Pt$_2$Se$_3$Tl (P$\bar{3}$m1, trigonal), at 300 K by r²SCAN → median group velocity of heat-carrying phonons along the direction of highest thermal conductivity 1.3 km/s, median relaxation time τ of the heat carriers in the direction of maximum thermal conductivity 22 ps
H$_{10}$Mg$_3$Rb$_4$ (Cmce, orthorhombic) by r²SCAN → rms vibrational amplitude of rubidium along a single axis at T = 0 K 0.054 Å, rms vibrational amplitude of magnesium along a single axis at T = 0 K 0.061 Å, rms vibrational amplitude of hydrogen along a single axis at T = 0 K 0.154 Å
GaInSe$_3$TeZn (P1, triclinic) by r²SCAN (remark: signs depend on the cell's orientation) → second-order nonlinear coefficient d$_{13}$ 3.42 pm/V, second-order nonlinear coefficient d$_{31}$ -1.61 pm/V, second-order nonlinear coefficient d$_{11}$ -0.96 pm/V, second-order nonlinear coefficient d$_{12}$ 0.64 pm/V
Pr3Si2S8I (C2/c) by r²SCAN → maximum polar LO phonon wavenumber 578 cm⁻¹
AuMg$_2$ (Pnma, orthorhombic) by r²SCAN → highest lattice vibrational frequency 292 cm⁻¹
Ca$_6$N$_2$Te$_3$ (R$\bar{3}$c, rhombohedral) by r²SCAN+rVV10 (remark: without LO-TO splitting) → ω$_{max}$(Γ) 521 cm⁻¹
Ag2PdF8 (C2/m) by r²SCAN (remark: has imaginary modes) → phonon ω$_{min}$ (imaginary modes negative) -71 cm⁻¹, highest lattice vibrational frequency 596 cm⁻¹, highest zone-centre LO frequency 596 cm⁻¹
LiMoO$_2$ (R$\bar{3}$m, rhombohedral), at 600 K by r²SCAN+U → κ$_L$,a 4.0 W/m·K, lattice thermal conductivity along the b axis 4.0 W/m·K, κ$_L$ along c 2.4 W/m·K